Calculated properties

| Crystal | Symmetry | Method | Result |
|---|---|---|---|
| monoclinic C₂H₇NO₃S | P2₁/c | r2SCAN+rVV10 | mean electron mass 1.20 electron masses |
| cubic AgNi₂S₄ | Fd3̄m | r2SCAN | unscreened plasma energy of free electrons 2.31 eV; lowest plasmon 20.25 eV; plasmonic quality −ε1/ε2 at 633 nm 0.01; sunlight absorbed by an opaque piece 52 %; daylight through a 10 nm film 36 %; mean interband ε2 from 800 to 2500 nm 22 |